Calculations on In3Ir2La3 [#189] with r2SCAN meta-GGA yield an avg. Bader charge (La) of 1.40 e, an avg. Bader charge (Ir) of -1.59 e and an avg. Bader charge (In) of -0.34 e.
With r2SCAN meta-GGA, we obtain for CrLaS3 [#62] a mean Cr spin magnetic moment including the spin polarization it induces of 3 μB.
Calculations on Pt2Si3 [#62] with r2SCAN meta-GGA yield a R(450 nm) of 42 %, a R(550 nm) of 50 %, a R(633 nm) of 50 % and a R(650 nm) of 49 %.
With r2SCAN meta-GGA, we obtain for dichromium carbide [#164] a real permittivity ε′ at 633 nm of 5.5 and an ε_2 at 633 nm of 32.
With r2SCAN meta-GGA, we obtain for Al2AuCu3Zr2 [#156] a zirconium 4d occupation number per atom of 3.2, an occupied Zr 4d band centre relative to E_F of -2.48 eV, a copper 3d occupation number per atom of 9.7, an occupied Cu 3d band centre relative to E_F of -3.68 eV, a gold 5d occupation number per atom of 9.5 and an occupied Au 5d band centre relative to E_F of -5.94 eV.
Calculations on Al6W [#63] with r2SCAN meta-GGA yield a principal component of the electric field gradient at the tungsten site of -5.31 ×10²¹ V/m² and a W-site field-gradient asymmetry parameter of 0.49.
Calculations on Ba2Fe2Ti4O13 [C2/m] with r2SCAN+U yield a barium 5p occupation number per atom of 5.9, a centre of gravity of the occupied Ba 5p states with respect to the top of the valence band of -10.55 eV, an iron 3d occupation number per atom of 5.7, a centre of gravity of the occupied Fe 3d states with respect to the top of the valence band of -5.36 eV, a titanium 3d occupation number per atom of 1.9 and a centre of gravity of the occupied Ti 3d states with respect to the top of the valence band of -3.06 eV.
Calculations on AuHf3N [#63] with r2SCAN meta-GGA yield an enthalpy of formation of -1.12 eV atom⁻¹.
Calculations on GdFrSe2 [#166] with r2SCAN+rVV10 yield a closest Gd–Se contact distance of 2.92 Å and a closest Fr–Se contact distance of 3.64 Å.
With r2SCAN meta-GGA, we obtain for La3Rh3Ga2 [Cmcm] an Im ε_inter at ħω = 3 eV of 15 and an Im ε_inter at ħω = 5 eV of 7.2.
Calculations on CaNaCs2F6 [#225] with r2SCAN meta-GGA yield a CIE 1976 lightness of 17, an a* coordinate in CIELAB color space of -2, a CIELAB b* of -5 and a metric chroma C*_ab of 5.
Calculations on Zn15Rh2Sc2 [#166] with r2SCAN meta-GGA yield a scandium 3d occupation number per atom of 2.1, an occupied Sc 3d band centre relative to E_F of -1.85 eV, a rhodium 4d occupation number per atom of 8.7, an occupied Rh 4d band centre relative to E_F of -2.41 eV, a zinc 3d occupation number per atom of 10 and an occupied Zn 3d band centre relative to E_F of -7.80 eV.
With r2SCAN+rVV10, we obtain for Bi3Th5 [#193] a calculated E_g of 0.00 eV.
With r2SCAN+rVV10, we obtain for ScMnNaTe3 [#63] a magnetization M of 0.00 μ_B/atom.
With r2SCAN shifted to the HSE06 gap, we obtain for ScNbNi2Sn2 [Pmn21] a calculated absorption threshold measured from the band-gap energy of 0.56 eV, an optical absorption edge at 10 μm⁻¹ (direct transitions only) of 1.32 eV, an optical absorption coefficient for vertical transitions at a wavelength of 589 nm of 52 per μm and an ideal solar cell efficiency for a 0.5 μm thick absorber with direct absorption only of 10.8 %.
Calculations on NaNpN2 [C2/m] with r2SCAN meta-GGA yield a shear elastic modulus of 47.8 GPa, an E-modulus of 120 GPa, a Poisson's ratio ν of 0.25, a crystal density of 7.90 g cm⁻³, a bulk modulus (K) of 70.5 GPa and a universal anisotropy index A^U of 2.2.
Calculations on Zn4IrRhGe2 [#187] with r2SCAN meta-GGA yield a real permittivity ε′ at 633 nm of 7.0 and an ε_2 at 633 nm of 13.
Calculations on MoLaBa2O6 [#12] with r2SCAN+U yield a principal component of the electric field gradient at the barium site of -8.00 ×10²¹ V/m², a Ba-site field-gradient asymmetry parameter of 0.64, a Ba quadrupolar coupling magnitude of 45.7 MHz, a highest nuclear quadrupole resonance frequency of barium of 24.4 MHz, a principal component of the electric field gradient at the lanthanum site of 5.83 ×10²¹ V/m² and a La-site field-gradient asymmetry parameter of 0.01.
With r2SCAN meta-GGA, we obtain for Ni3MgSr2As4 [#115] an enthalpy of formation of -0.76 eV atom⁻¹.
Calculations on MoSc2B6 [#191] with r2SCAN meta-GGA yield an interband ε_2 averaged over 800–2500 nm of 33.
With HSE06 hybrid DFT, we obtain for LaCuO3 [Pnma] a calculated smallest direct gap of 2.21 eV.
Calculations on BiBaKO4 [#107] with r2SCAN meta-GGA yield a volume per atom of 17.2 Å^3/atom.
With r2SCAN meta-GGA, we obtain for AlNi6Ta [#123] a volume-specific absorption cross-section σ_abs/V of a small sphere in H₂O (400–700 nm) of 11 μm²/μm³ and a volume-specific absorption cross-section σ_abs/V of a small sphere in H₂O (700–1350 nm) of 2.3 μm²/μm³.
With r2SCAN+U, we obtain for Na3MnCr3O8 [R-3m] an energy above hull (E_hull) of 0.0 meV per atom and a crystal density of 4.21 g cm⁻³.